First-principles data

Compound  Space group  Case  Theory  Remark  ⁷³Ge Fermi contact hyperfine interaction [MHz]  Uniaxial part (A∥ − A_iso)/2 of the Ge-73 hyperfine tensor [MHz]
diamond-cubic germanium  Fd-3m, cubic  nearest-neighbor V_Ge–Ga_Ge pair, at the measured lattice, charge 0, spin 1/2, about Cs symmetry, nucleus: Ge with 4 Ge at 2.45 to 2.48 Å, 5.91 Å from the atom with the most spin, mean of 2 alike  DD-PBE0 on HSE06 geometries  sensitive to the k-mesh; rough, as it's sensitive to the k-mesh; the isotropic part lacks core polarization  -15.6  -1.21
α-quartz GeO2  P3121  Al on Ge's site next to a vacancy of O, charge 0, spin 1/2, about C1 symmetry, nucleus: Ge with 3 O at 1.76 to 1.78 Å, with the most spin  HSE06 hybrid DFT  the isotropic part lacks core polarization  -645  -22.3
zinc-blende Si0.5Ge0.5  F-43m, cubic  nearest-neighbor V_Si–Sn_Ge pair, an ordered alloy, charge -1, spin 1/2, about Cs symmetry, nucleus: Ge with 3 Si at 2.40 to 2.46 Å and 1 Sn at 2.94 Å, 3.75 Å from the atom with the most spin  r²SCAN on HSE06 geometries  sensitive to the k-mesh; rough, as it's sensitive to the k-mesh; the isotropic part lacks core polarization  30.5  1.65